With harmonic transition-state theory on r2SCAN+rVV10//rev-vdW-DF2, we obtain for dissociation of adsorbed HI into adsorbed H and I on Si-terminated NbSi2(10-12) precovered with 5.2 I per nm² (1.53 nm² cell) (remark: the same calculation in rev-vdW-DF2 missed its lab check on clean surfaces' barriers; the surface itself rearranges; the saddle is mainly another motion than the bond's breaking) a log10 of the forward rate constant in s⁻¹ at 200 °C of 10.6, a log10 of the forward rate constant in s⁻¹ at 300 °C of 10.9, a log10 of the forward rate constant in s⁻¹ at 400 °C of 11.1 and a log10 of the reverse rate constant in s⁻¹ at 300 °C, per site at unit coverages of 1.1.

With harmonic transition-state theory on optB88-vdW//rev-vdW-DF2, we obtain for the reaction Al(EtCp)Cl2* → Al(EtCp)Cl* + Cl* on Al-terminated NiAl(100) (remark: the same calculation in rev-vdW-DF2 missed its lab check on barriers; an adsorbate's ring lies on the surface, and has nearly left its metal) a log10 of the forward rate constant in s⁻¹ at 200 °C of 9.6, a log10 of the forward rate constant in s⁻¹ at 300 °C of 10.0, a log10 of the forward rate constant in s⁻¹ at 400 °C of 10.3 and a log10 of the reverse rate constant in s⁻¹ at 300 °C, per site at unit coverages of 9.0.

With harmonic transition-state theory on optB88-vdW//rev-vdW-DF2, we obtain for the reaction Ni(CH2CHCH2)(Cp)* → Ni(Cp)* + CH2CHCH2* on Si-terminated NiSi2(111) precovered with 5.2 I per nm² (1.15 nm² cell) (remark: the same calculation in rev-vdW-DF2 missed its lab check on clean surfaces' barriers; may be too fast, as any rise to the separated fragments isn't counted) a log10 of the forward rate constant in s⁻¹ at 200 °C of 7.0, a log10 of the forward rate constant in s⁻¹ at 300 °C of 8.1 and a log10 of the forward rate constant in s⁻¹ at 400 °C of 8.9.

With harmonic transition-state theory on rev-vdW-DF2, we obtain for the reaction Ir(CH2CHCH2)(CO)3* → Ir(CO)3* + CH2CHCH2* on Ir(211) precovered with 5.5 H per nm² (1.82 nm² cell) (remark: this method missed its lab check on clean surfaces' barriers; an adsorbed state may be short-lived; it may split as it lands; the barrier may be far too high, as the path may not begin at the reactant's lowest pose; may be too fast, as any rise to the separated fragments isn't counted) a log10 of the forward rate constant in s⁻¹ at 200 °C of 8.4, a log10 of the forward rate constant in s⁻¹ at 300 °C of 9.1 and a log10 of the forward rate constant in s⁻¹ at 400 °C of 9.6.

Calculations on the reaction Cu(hfac)* → Cu(CF3C(O)CC(CF3)O)* + H* on Al/Cu-terminated θ-CuAl2(101) (hfac: hexafluoroacetylacetonate) with harmonic transition-state theory on rev-vdW-DF2 (remark: this method missed its lab check on barriers; the barrier may be too low, as DFT didn't follow the whole path) yield a log10 of the forward rate constant in s⁻¹ at 200 °C of -4.4, a log10 of the forward rate constant in s⁻¹ at 300 °C of -1.3, a log10 of the forward rate constant in s⁻¹ at 400 °C of 1.0 and a log10 of the reverse rate constant in s⁻¹ at 300 °C, per site at unit coverages of 2.1.

With harmonic transition-state theory on optB88-vdW//rev-vdW-DF2, we obtain for the reaction Co(acac)2* → Co(CH3C(O)CHC(CH2)O)(acac)* + H* on Al/Co-terminated CoAl(110) (acac: acetylacetonate) (remark: the same calculation in rev-vdW-DF2 missed its lab check on barriers; the program warned about an electronic state) a log10 of the forward rate constant in s⁻¹ at 200 °C of 8.4, a log10 of the forward rate constant in s⁻¹ at 300 °C of 9.2 and a log10 of the forward rate constant in s⁻¹ at 400 °C of 9.8.

Calculations on the reaction Mo((CH3)3CN)2Cl2* → Mo(CH3C(CH2)(CH3)N)((CH3)3CN)Cl2* + H* on Mo(110) precovered with 9.1 CO per nm² (1.75 nm² cell) with harmonic transition-state theory on r2SCAN+rVV10//rev-vdW-DF2 (remark: the same calculation in rev-vdW-DF2 missed its lab check on clean surfaces' barriers; the surface itself rearranges; the layer rearranges into a higher form than its reference, and a lower one may exist; it may split as it lands; a ligand has nearly left the adsorbed molecule; may be too fast, as any rise to the separated fragments isn't counted) yield a log10 of the forward rate constant in s⁻¹ at 200 °C of 4.9, a log10 of the forward rate constant in s⁻¹ at 300 °C of 6.3 and a log10 of the forward rate constant in s⁻¹ at 400 °C of 7.4.

With harmonic transition-state theory on r2SCAN+rVV10//rev-vdW-DF2, we obtain for the surface reaction Al(N(CH3)2)3(ads) + RuF5(ads) → Al(N(CH3)2)3F(ads) + RuF4(ads) on Al/Ru-terminated RuAl(110) (remark: the same calculation in rev-vdW-DF2 missed its lab check on barriers; the energy of spin polarization is rev-vdW-DF2's; the barrier may be far too high, as the top wasn't joined to the reactant; no saddle, as the path falls straight to the products; the slab's lower magnetic state isn't used; further bonds break past the saddle) a log10(kf/s⁻¹) at 200 °C, per site at unit coverages of 9.1, a log10(kf/s⁻¹) at 300 °C, per site at unit coverages of 9.9, a log10(kf/s⁻¹) at 400 °C, per site at unit coverages of 10.4 and a log10 of the reverse rate constant in s⁻¹ at 300 °C, per site at unit coverages of -1.4.

Calculations on the elementary step SiF4* → SiF3* + F* on RuSi(110) (CsCl structure, Ru/Si termination) precovered with 14.4 Si nm⁻² (0.97 nm² cell) with harmonic transition-state theory on RPBE//rev-vdW-DF2 yield a log10 of the forward rate constant in s⁻¹ at 200 °C of -2.9, a log10 of the forward rate constant in s⁻¹ at 300 °C of -0.4, a log10 of the forward rate constant in s⁻¹ at 400 °C of 1.4 and a log10 of the reactive sticking coefficient at 300 °C of -16.2.

Calculations on the reaction Ti(CH3)2Cp2* → Ti(CH3)Cp2* + CH3* on Si-terminated C54-TiSi2(111) precovered with 13.2 H per nm² (1.82 nm² cell) with harmonic transition-state theory on optB88-vdW//rev-vdW-DF2 (remark: the same calculation in rev-vdW-DF2 missed its lab check on clean surfaces' barriers; the surface itself rearranges; the layer rearranges into a lower form than its reference; the layer has a lower arrangement that the search missed; counts from the reactant's rearranged layer; the top may be too high, as its layer is in a higher form than the reactant's; the search may have missed a lower arrangement of the layer; may include a further rebuilding of the surface; only an estimate, as no saddle converged; may be too fast, as any rise to the separated fragments isn't counted) yield a log10 of the forward rate constant in s⁻¹ at 200 °C of 1.5, a log10 of the forward rate constant in s⁻¹ at 300 °C of 3.3 and a log10 of the forward rate constant in s⁻¹ at 400 °C of 4.6.

With harmonic transition-state theory on rev-vdW-DF2, we obtain for the reaction CH3CNCH3* → CH3NCCH2* + H* on Al-terminated Ni2Al3(10-11) (remark: this method missed its lab check on barriers) a log10 of the forward rate constant in s⁻¹ at 200 °C of 2.2, a log10 of the forward rate constant in s⁻¹ at 300 °C of 4.1, a log10 of the forward rate constant in s⁻¹ at 400 °C of 5.5 and a log10 of the reverse rate constant in s⁻¹ at 300 °C, per site at unit coverages of 1.5.

With harmonic transition-state theory on RPBE//rev-vdW-DF2, we obtain for adsorbed CH3CH2I → adsorbed CH2CH2I + adsorbed H on Rh(111) bearing 2.5 Me-amd ligands per nm² (1.57 nm² cell, Me-amd: N,N'-dimethylacetamidinate) (remark: may be too fast, as any rise to the separated fragments isn't counted; a reactant or product has no intact minimum; the reactant is unbound in this method, so this means little) a log10 of the forward rate constant in s⁻¹ at 200 °C of 3.0, a log10 of the forward rate constant in s⁻¹ at 300 °C of 4.7 and a log10 of the forward rate constant in s⁻¹ at 400 °C of 5.9.

With harmonic transition-state theory on optB88-vdW//rev-vdW-DF2, we obtain for the reaction Ru(acac)2(CO)2* → Ru(acac)2(CO)* + CO* on Ru(0001) precovered with 5.7 CO per nm² (1.59 nm² cell, acac: acetylacetonate) (remark: the same calculation in rev-vdW-DF2 missed its lab check on clean surfaces' barriers; may be too fast, as any rise to the separated fragments isn't counted) a log10 of the forward rate constant in s⁻¹ at 200 °C of 10.2, a log10 of the forward rate constant in s⁻¹ at 300 °C of 10.8 and a log10 of the forward rate constant in s⁻¹ at 400 °C of 11.2.

With harmonic transition-state theory on r2SCAN+rVV10//rev-vdW-DF2, we obtain for the dissociation of adsorbed MoBr2 into adsorbed MoBr and Br on Mo/Si-terminated tetragonal MoSi2(110) (remark: the same calculation in rev-vdW-DF2 missed its lab check on barriers) a log10 of the forward rate constant in s⁻¹ at 200 °C of 0.8, a log10 of the forward rate constant in s⁻¹ at 300 °C of 3.0, a log10 of the forward rate constant in s⁻¹ at 400 °C of 4.5 and a log10 of the reverse rate constant in s⁻¹ at 300 °C, per site at unit coverages of 8.8.

Calculations on the elementary step SiFN(CH3)2* → N(CH3)2* + SiF* on Ti5Si3(0001) with mixed Si/Ti termination with harmonic transition-state theory on rev-vdW-DF2 (remark: this method missed its lab check on barriers; the program warned about an electronic state) yield a log10 of the forward rate constant in s⁻¹ at 200 °C of -0.1, a log10 of the forward rate constant in s⁻¹ at 300 °C of 2.3, a log10 of the forward rate constant in s⁻¹ at 400 °C of 4.0 and a log10 of the reverse rate constant in s⁻¹ at 300 °C, per site at unit coverages of 3.4.

With harmonic transition-state theory on optB88-vdW//rev-vdW-DF2, we obtain for the elementary step HfH(NH2)F* → HfHF* + NH2* on HfN(100) with mixed Hf/N termination (remark: the same calculation in rev-vdW-DF2 missed its lab check on barriers) a log10 of the forward rate constant in s⁻¹ at 200 °C of 0.7, a log10 of the forward rate constant in s⁻¹ at 300 °C of 2.8, a log10 of the forward rate constant in s⁻¹ at 400 °C of 4.4 and a log10 of the reverse rate constant in s⁻¹ at 300 °C, per site at unit coverages of 9.5.

With harmonic transition-state theory on rev-vdW-DF2, we obtain for the reaction SiHCl3* → SiCl3* + H* on Si-terminated CoSi2(111) precovered with 4.0 (Cp) per nm² (1.49 nm² cell) (remark: this method missed its lab check on clean surfaces' barriers; the layer has a lower arrangement that the search missed; the barrier may be too low, as DFT didn't follow the whole path; may be too fast, as any rise to the separated fragments isn't counted) a log10 of the forward rate constant in s⁻¹ at 200 °C of -2.2, a log10 of the forward rate constant in s⁻¹ at 300 °C of 0.4, a log10 of the forward rate constant in s⁻¹ at 400 °C of 2.3 and a base-10 logarithm of the reaction probability per incident gas molecule at 300 °C, if not blocked by the layer of -12.1.

With harmonic transition-state theory on optB88-vdW//rev-vdW-DF2, we obtain for the surface reaction SiCl3OH_ad → SiCl2OH_ad + Cl_ad on Si-terminated Mo3Si(110) in the presence of 11.8 coadsorbed O per nm² (1.35 nm² cell) (remark: the same calculation in rev-vdW-DF2 missed its lab check on clean surfaces' barriers; the surface itself rearranges; it may split as it lands; the layer has a lower arrangement that the search missed) a log10 of the forward rate constant in s⁻¹ at 200 °C of -0.2, a log10 of the forward rate constant in s⁻¹ at 300 °C of 2.1 and a log10 of the forward rate constant in s⁻¹ at 400 °C of 3.8.

With harmonic transition-state theory on r2SCAN+rVV10//rev-vdW-DF2, we obtain for dissociation of adsorbed Al(N(CH3)2)F into adsorbed AlF and adsorbed N(CH3)2 on Al-terminated D023-ZrAl3(110) (remark: the same calculation in rev-vdW-DF2 missed its lab check on barriers) a log10 of the forward rate constant in s⁻¹ at 200 °C of 3.5, a log10 of the forward rate constant in s⁻¹ at 300 °C of 5.3, a log10 of the forward rate constant in s⁻¹ at 400 °C of 6.5 and a log10 of the reverse rate constant in s⁻¹ at 300 °C, per site at unit coverages of 5.8.

Calculations on SiBr3I* → SiBr2I* + Br* on the Si-terminated Mo5Si3(110) surface with harmonic transition-state theory on rev-vdW-DF2 (remark: this method missed its lab check on barriers; DFT didn't follow the whole path) yield a log10 of the forward rate constant in s⁻¹ at 200 °C of 11.5, a log10 of the forward rate constant in s⁻¹ at 300 °C of 11.7, a log10 of the forward rate constant in s⁻¹ at 400 °C of 11.8, a log10 of the reverse rate constant in s⁻¹ at 300 °C, per site at unit coverages of -4.7 and a log10 of the reactive sticking coefficient at 300 °C of 0.0.

Calculations on the reaction HfI4* + SiH3* → HfI3* + SiH3I* on Si-terminated HfSi(210) (axes b < c < a) with harmonic transition-state theory on RPBE//rev-vdW-DF2 yield a log10(kf/s⁻¹) at 200 °C, per site at unit coverages of 5.0, a log10(kf/s⁻¹) at 300 °C, per site at unit coverages of 6.3, a log10(kf/s⁻¹) at 400 °C, per site at unit coverages of 7.2 and a log10 of the reverse rate constant in s⁻¹ at 300 °C, per site at unit coverages of 7.2.

Calculations on the elementary step Rh(CH2CHCH2)(CO)2* → Rh(CH2CHCH2)(CO)* + CO* on RhAl(110) (Al/Rh termination) precovered with 2.0 CH2CHCH2 per nm² (1.01 nm² cell) with harmonic transition-state theory on optB88-vdW//rev-vdW-DF2 (remark: the same calculation in rev-vdW-DF2 missed its lab check on clean surfaces' barriers; may be too fast, as any rise to the separated fragments isn't counted) yield a log10 of the forward rate constant in s⁻¹ at 200 °C of 10.4, a log10 of the forward rate constant in s⁻¹ at 300 °C of 11.0, a log10 of the forward rate constant in s⁻¹ at 400 °C of 11.3 and a base-10 logarithm of the reaction probability per incident gas molecule at 300 °C, if not blocked by the layer of 0.0.

Calculations on the reaction TaCpN* + H* → TaN* + CpH* on N-terminated ε-TaN(10-11) with harmonic transition-state theory on optB88-vdW//rev-vdW-DF2 (remark: the same calculation in rev-vdW-DF2 missed its lab check on barriers; the saddle is only one stage's, and another may be higher; DFT didn't follow the whole path) yield a log10(kf/s⁻¹) at 200 °C, per site at unit coverages of -19.4, a log10(kf/s⁻¹) at 300 °C, per site at unit coverages of -13.8, a log10(kf/s⁻¹) at 400 °C, per site at unit coverages of -9.9 and a log10 of the reverse rate constant in s⁻¹ at 300 °C, per site at unit coverages of -0.7.

Calculations on SiH(CH3)3* → SiH(CH3)2* + CH3* on Pt(111) with harmonic transition-state theory on optB88-vdW//rev-vdW-DF2 (remark: the same calculation in rev-vdW-DF2 missed its lab check on barriers; it probably has a faster way to split) yield a log10 of the forward rate constant in s⁻¹ at 200 °C of 1.3, a log10 of the forward rate constant in s⁻¹ at 300 °C of 3.1, a log10 of the forward rate constant in s⁻¹ at 400 °C of 4.3, a log10 of the reverse rate constant in s⁻¹ at 300 °C, per site at unit coverages of -4.8 and a log10 of the reactive sticking coefficient at 300 °C of -6.7.

With harmonic transition-state theory on rev-vdW-DF2, we obtain for the reaction Co(iPr-amd)2* + H* → Co(iPr-amd)* + HiPr-amd* on Co/Si-terminated CoSi(100) precovered with 10.2 H per nm² (1.56 nm² cell, HiPr-amd: N,N'-diisopropylacetamidine, iPr-amd: N,N'-diisopropylacetamidinate) (remark: this method missed its lab check on clean surfaces' barriers; close to its periodic image, so may depend on the cell's size; the barrier may be far too high, as the path may not begin at the reactant's lowest pose; may be too fast, as any rise to the separated fragments isn't counted) a log10(kf/s⁻¹) at 200 °C, per site at unit coverages of -1.5, a log10(kf/s⁻¹) at 300 °C, per site at unit coverages of 1.2 and a log10(kf/s⁻¹) at 400 °C, per site at unit coverages of 3.1.

Calculations on the dissociation of adsorbed CH3N into adsorbed CH3 and N on Ni/Si-terminated NiSi(010) (b < a < c setting) with harmonic transition-state theory on optB88-vdW//rev-vdW-DF2 (remark: the same calculation in rev-vdW-DF2 missed its lab check on barriers) yield a log10 of the forward rate constant in s⁻¹ at 200 °C of -4.3, a log10 of the forward rate constant in s⁻¹ at 300 °C of -1.2, a log10 of the forward rate constant in s⁻¹ at 400 °C of 0.9 and a log10 of the reverse rate constant in s⁻¹ at 300 °C, per site at unit coverages of -5.7.

With harmonic transition-state theory on optB88-vdW//rev-vdW-DF2, we obtain for the reaction SiH4* + Cl* → SiH3* + HCl* on Ni-terminated δ-Ni2Si(100) (axes b < a < c) precovered with 5.7 Cl per nm² (1.05 nm² cell) (remark: the same calculation in rev-vdW-DF2 missed its lab check on clean surfaces' barriers; the barrier may be too high, as the path starts above the reactants' lowest state) a log10(kf/s⁻¹) at 200 °C, per site at unit coverages of -2.3, a log10(kf/s⁻¹) at 300 °C, per site at unit coverages of 0.5 and a log10(kf/s⁻¹) at 400 °C, per site at unit coverages of 2.4.

With harmonic transition-state theory on rev-vdW-DF2, we obtain for the reaction Al(C2H5)(dmap)* → Al(dmap)* + C2H5* on Al/Cu-terminated η2-CuAl(001) (axes b < c < a) (dmap: 1-dimethylamino-2-propoxide) (remark: this method missed its lab check on barriers) a log10 of the forward rate constant in s⁻¹ at 200 °C of 4.2, a log10 of the forward rate constant in s⁻¹ at 300 °C of 5.6, a log10 of the forward rate constant in s⁻¹ at 400 °C of 6.7 and a log10 of the reverse rate constant in s⁻¹ at 300 °C, per site at unit coverages of 4.1.

Calculations on Al(CH3)3Cl* + WO2Cl* → Al(CH3)2Cl* + WO2(CH3)Cl* on W(110) with harmonic transition-state theory on r2SCAN+rVV10//rev-vdW-DF2 (remark: the same calculation in rev-vdW-DF2 missed its lab check on barriers; a bond is so stretched that an adsorbate may be little more than its pieces; only an estimate, as no saddle converged) yield a log10(kf/s⁻¹) at 200 °C, per site at unit coverages of 2.4, a log10(kf/s⁻¹) at 300 °C, per site at unit coverages of 4.0 and a log10(kf/s⁻¹) at 400 °C, per site at unit coverages of 5.2.

With harmonic transition-state theory on optB88-vdW//rev-vdW-DF2, we obtain for the elementary reaction W(CH3)6* → W(CH2)(CH3)5* + H* on Si-terminated WSi2(112) (tetragonal phase) at a preadsorbed Si coverage of 14.5 nm⁻² (1.24 nm² cell) (remark: the same calculation in rev-vdW-DF2 missed its lab check on clean surfaces' barriers; an adsorbed state may be short-lived; the search may have missed a lower arrangement of the layer; a lower path, on which other bonds change too, may exist; the barrier may be too low, as DFT didn't follow the whole path; may be too fast, as any rise to the separated fragments isn't counted) a log10 of the forward rate constant in s⁻¹ at 200 °C of -5.5, a log10 of the forward rate constant in s⁻¹ at 300 °C of -2.0 and a log10 of the forward rate constant in s⁻¹ at 400 °C of 0.4.